| Compound | Space group | System | Functional | Fermi-level DOS per atom [states/(eV atom)] |
|---|---|---|---|---|
| Cu | Fm-3m | randomly placed Pt atoms on Cu sites, 2.9 per 100 lattice sites | LDA on PBEsol geometries | 0.30 |
| Al | Fm-3m | randomly placed Mg atoms on Al sites, 12.0 per 100 lattice sites | GGA-PBEsol | 0.39 |
| NiAl | Pm-3m | randomly placed Ag atoms on Al sites, 6.1 per 100 lattice sites, or 12% of the Al sites | GGA-PBEsol | 0.47 |